Calculated properties

r²SCAN predicts that Nb7Ni6(0001) surface in R-3m (remark: on the Nb side of (0001), next to Nb) has a r2SCAN activation energy for dissociation of adsorbed H2O of 0.38 eV, a r2SCAN dissociative adsorption energy of H2O (adjacent fragments) of -2.69 eV and a H2O dissociation TS energy (r2SCAN) of -0.556 eV. r²SCAN predicts that hexagonal Mn3Sn has a magnetization M of 0.00 Bohr magnetons per atom. r²SCAN predicts that BaAu5 in P6/mmm has an E_form of -0.49 eV atom⁻¹. r²SCAN predicts that NbSe4 in P4/mcc has an E_form of -0.60 eV atom⁻¹. HSE predicts that cubic double perovskite strontium aluminum niobate has a computed min. direct gap of 4.61 eV, a computed E_g (with SOC) of 4.58 eV, a density ρ of 5.54 g/cm³ and a decomposition energy (negative if stable) of -30 meV/atom. DD-r2SCANH with spin-orbit coupling predicts that BaZn2O3 in Cmc21 has a computed bandgap of 4.60 eV. r2SCAN+rVV10 predicts that Zn2GeSiN4 in P21 has a magnetization M of 0.00 Bohr magnetons per atom. r²SCAN gives MgAgAs-type hafnium nickel stannide(100) surface (no spin) a specific surface energy of 2.08 J m-2.